Formula  System  Functional  Remark  Result
amorphous HfO2 with 6.7 OH per nm²  band of the O-H stretch of OH bonded to two Hf (2 modes per cell) at the reacting site before the step O-H* + MoO2Cl2 → O-MoO2Cl* + HCl, 1.2 nm² cell  rev-vdW-DF2  such values missed their lab check in r2SCAN+rVV10; one small patch, and a learned potential made the glass  intensity-weighted mean harmonic frequency 3686 cm⁻¹
densified a-SiO₂  reaction Si-O + H2 → Si-H + H-O of one molecule with one Si-O bond, representative scissile bond of 1.62 Å, attacked Si center 4-fold coordinated by O, departing O 2-fold by Si with a bond angle of 137°  r²SCAN on r²SCAN+rVV10 geometries  not checked against measurements; the glass is a bond-switching model  initial-state energy (molecule next to the bond) referenced to the free gas and the bare glass 0.51 eV
theta-aluminium oxide  fluorine–fluorine defect pair (F_O–F_O), charge -1, spin 1/2, on the O site with 3 Al at a mean 1.83 Å and the O site with 3 Al at a mean 1.79 Å, about C1 symmetry, nucleus: F with 3 Al at 1.96 to 2.02 Å and 1 F at 2.14 Å, part of the defect, 1.98 Å from the atom with the most spin  DFT-HSE06  in a test radical the isotropic part was over 25% off the all-electron value  isotropic part of the fluorine-19 hyperfine coupling 171 MHz; axial component b of the fluorine-19 hyperfine interaction (A∥ = a_iso + 2b) 22.7 MHz
wurtzite gallium(III) nitride  manganese–boron defect pair (Mn_Ga–B_Ga), charge -1, C1 symmetry, local vibrational mode: the 3rd highest of 7, mostly of atoms other than the defect's B, in a phonon gap  DFT-r2SCAN  -  fraction of the mode's kinetic energy on one N atom 1.58 Å from the defect B atom 0.23; squared amplitude of the normalized mass-weighted eigenvector on a N atom close to the defect 0.18; fraction of the mode's kinetic energy on one N atom 1.66 Å from the defect B atom 0.15; fraction of the mode's kinetic energy on one N atom 1.69 Å from the defect B atom 0.12; fraction of the mode's kinetic energy on one N atom 1.71 Å from the defect B atom 0.08; squared amplitude of the normalized mass-weighted eigenvector on a Mn atom close to the defect 0.03